First-principles data

a free-standing (111) film of 6 cation layers cut from polar orthorhombic (Pca21) ZrO2, polar axis c, 1×2 cell, with 2 × (OH⁻ added on the positive face and H⁺ added on the negative face), doped with 2 Al for Zr and 1 O vacancy per 92 Å² cell, dopants in the middle layers
functional: r2SCAN+rVV10
remark: not checked against measurements
mean effective coordination number of Al: 5.0
mean bond length of Al: 1.915 Å
mean Bader charge of Al: 2.51 e
shortest distance from Al to Al: 3.95 Å
shortest distance from Al to O vacancy: 2.51 Å
mean change in the bond vectors far from the dopants: 0.03 Å